crystal, symmetry, case, method, remark, result
ordered Ga0.6Al0.4N, I-4m2, "substitutional zinc on the aluminum site, 25% Zn", r²SCAN, -, total spin magnetic moment of the cell 0.987 Bohr magnetons; largest local spin magnetic moment μ_spin 0.136 Bohr magnetons
MnO (manganous oxide), R-3m, "substitutional nitrogen on the oxygen site, under +4.5% of biaxial strain in the (0001) plane, 1 in 16", r2SCAN+rVV10, doubtful, total spin magnetic moment of the cell 0.025 Bohr magnetons; largest local spin magnetic moment μ_spin 4.194 Bohr magnetons
Si6Ge5Sn, P3m1, "substitutional manganese on the silicon site (site 4 of 6), 1 in 18", GGA-PBEsol, -, total spin magnetic moment of the cell 3 Bohr magnetons; largest local spin magnetic moment μ_spin 3.011 Bohr magnetons
AlBP2, P3m1, "substitutional silicon on the boron site (site 3 of 3), 1 in 9", GGA-PBEsol, doubtful, total spin magnetic moment of the cell 0.453 Bohr magnetons; largest local spin magnetic moment μ_spin 0.032 Bohr magnetons
ordered W0.5Mo0.5O3, P4mm, "substitutional tantalum on the molybdenum site, 1 in 4", GGA-PBE, doubtful, total spin magnetic moment of the cell 0.109 Bohr magnetons; largest local spin magnetic moment μ_spin 0.008 Bohr magnetons
HfTiO4, P21212, "V substituting for Ti, 1 in 4", GGA-PBE, doubtful, total spin magnetic moment of the cell 1 Bohr magnetons; largest local spin magnetic moment μ_spin 0.937 Bohr magnetons
beta-trisilicon tetranitride, P63/m, "neutral native nitrogen interstitial, 28-atom cell", GGA-PBE, -, total spin magnetic moment of the cell 1 Bohr magnetons; largest local spin magnetic moment μ_spin 0.291 Bohr magnetons
WSSe, P-6m2, "neutral W vacancy (next to 6 S), 24-atom cell", DFT-LDA, doubtful, total spin magnetic moment of the cell 0.000 Bohr magnetons